Calculated properties

[DFT (PBEsol)] orthorhombic Na2SnO3 (Cmcm): lowest optical phonon at the zone centre (negative if imaginary) = 106.1 cm⁻¹, mean electronic relative permittivity = 3.256, long-wavelength refractive index (mean over directions) = 1.804
[DFT (PBE)] antiperovskite Na3OI, -1.2% biaxial strain in the (001) plane: lowest optical phonon at the zone centre (negative if imaginary) = 96.91 cm⁻¹, mean electronic relative permittivity = 3.671, long-wavelength refractive index (mean over directions) = 1.916, birefringence (extraordinary less ordinary index) = 0.008
[PBE+D3] hexagonal CaGa2P2 (P63/mmc), +2.4% biaxial strain in the (0001) plane: lowest optical phonon at the zone centre (negative if imaginary) = 55.55 cm⁻¹
[DFT (PBEsol)] 4H-Cu, +0.5% uniaxial strain along [11-20]: lowest optical phonon at the zone centre (negative if imaginary) = 79.84 cm⁻¹
[PBE+D3(BJ)] monoclinic In2SeS (Pm), -3% uniaxial strain along [100]: lowest optical phonon at the zone centre (negative if imaginary) = 39.22 cm⁻¹
[DFT (PBE)] trigonal YLuAl2O6 (P-3m1): lowest optical phonon at the zone centre (negative if imaginary) = 92.96 cm⁻¹
[MACE-MPA-0 (machine-learned potential)] cubic Laves phase HfNi2: lowest optical phonon at the zone centre (negative if imaginary) = 85.37 cm⁻¹
[r²SCAN+rVV10] trigonal ZrTiS2Se2 (P3m1), -4.5% biaxial strain in the (0001) plane: lowest optical phonon at the zone centre (negative if imaginary) = 30.24 cm⁻¹
[DFT-LDA] monoclinic In3BN4 (Cm): lowest optical phonon at the zone centre (negative if imaginary) = -459.2 cm⁻¹
[PET-OMAD-S (machine-learned potential)] trigonal AuCuSn2 (P-3m1): lowest optical phonon at the zone centre (negative if imaginary) = 81.33 cm⁻¹
[MACE-MPA-0 (machine-learned potential)] monoclinic MgZnSi2O6 (Cm): lowest optical phonon at the zone centre (negative if imaginary) = -43.93 cm⁻¹
[SevenNet-l3i5 (machine-learned potential)] WMoTe4, sheet, -2% biaxial strain in its plane: lowest optical phonon at the zone centre (negative if imaginary) = 49.51 cm⁻¹
[CHGNet 0.3.0 (machine-learned potential)] Si3Ge5 (P-43m), +1% biaxial strain in the (001) plane: lowest optical phonon at the zone centre (negative if imaginary) = 29.40 cm⁻¹
[MACE-MPA-0 (machine-learned potential)] hexagonal La10Ge3Si3 (P-62m): lowest optical phonon at the zone centre (negative if imaginary) = -54.09 cm⁻¹
[PET-OMat-S (machine-learned potential)] rhombohedral Hg4SnSe4Te (R3m): lowest optical phonon at the zone centre (negative if imaginary) = -61.44 cm⁻¹
[PET-OMAD-S (machine-learned potential)] trigonal VZr2N3 (P-3m1): lowest optical phonon at the zone centre (negative if imaginary) = 149.7 cm⁻¹
[MACE-MPA-0 (machine-learned potential)] tetragonal Pb3SnHf2O9 (P4/mmm): lowest optical phonon at the zone centre (negative if imaginary) = -107.3 cm⁻¹
[MACE-MPA-0 (machine-learned potential)] rhombohedral Mg4CdS5 (R3m): lowest optical phonon at the zone centre (negative if imaginary) = 36.95 cm⁻¹
[r2SCAN meta-GGA] tetragonal KNaGa2Te4 (I422): lowest optical phonon at the zone centre (negative if imaginary) = 34.92 cm⁻¹
[DFT (PBE)] orthorhombic NbVN2 (Pmm2), +1.6% biaxial strain in the (001) plane: lowest optical phonon at the zone centre (negative if imaginary) = 253.3 cm⁻¹
[SevenNet-l3i5 (machine-learned potential)] rhombohedral AlInO3 (R-3c): lowest optical phonon at the zone centre (negative if imaginary) = -151.1 cm⁻¹
[PET-MAD-S 1.6 (machine-learned potential)] TlGaS2, two-dimensional structure: lowest optical phonon at the zone centre (negative if imaginary) = 47.00 cm⁻¹
[DFT (PBE)] Ni2CuSn (P-6m2): lowest optical phonon at the zone centre (negative if imaginary) = 132.1 cm⁻¹
[DFT (PBEsol)] trigonal MgSnPbBr6 (P312), at 6 GPa: lowest optical phonon at the zone centre (negative if imaginary) = -26.00 cm⁻¹, mean electronic relative permittivity = 5.943, long-wavelength refractive index (mean over directions) = 2.438
[PET-OMat-S (machine-learned potential)] cubic Ti3CoSi8 (Pm-3m): lowest optical phonon at the zone centre (negative if imaginary) = -74.38 cm⁻¹
[DFT (PBEsol)] hexagonal CaCuP (P63/mmc), +1.5% uniaxial strain along [0001]: lowest optical phonon at the zone centre (negative if imaginary) = 98.67 cm⁻¹
[PET-OMat-S (machine-learned potential)] orthorhombic MgFeF4 (Cmmm), -0.75% uniaxial strain along [001]: lowest optical phonon at the zone centre (negative if imaginary) = 57.95 cm⁻¹
[DFT (PBEsol)] wurtzite AlAs, -3.6% uniaxial strain along [11-20], other dimensions held: lowest optical phonon at the zone centre (negative if imaginary) = 61.77 cm⁻¹, mean electronic relative permittivity = 9.433; vs measured: unstrained AlAs (F-43m): electronic permittivity 8.16 (300 K)
[MACE-MPA-0 (machine-learned potential)] Li2In2SiGe3O12 (P1): lowest optical phonon at the zone centre (negative if imaginary) = 88.50 cm⁻¹
[GFN1-xTB (tight binding)] monoclinic In5BN6 (Cm): lowest optical phonon at the zone centre (negative if imaginary) = 79.10 cm⁻¹
[PET-OMat-S (machine-learned potential)] rhombohedral NiCu4 (R-3m): lowest optical phonon at the zone centre (negative if imaginary) = 69.78 cm⁻¹
[DFT-LDA] trigonal SnSiC2 (P3m1): lowest optical phonon at the zone centre (negative if imaginary) = 180.9 cm⁻¹